The (100) surface of LaPd2Sb2 (P4/nmm) (9.3 Å film) was studied in AM05, where its calculated bandgap equals 0.00 eV. As measured, bulk LaPd2Sb2 (CaBe2Ge2 type, P4/nmm) has a band gap of 0 eV (a metal, no gap).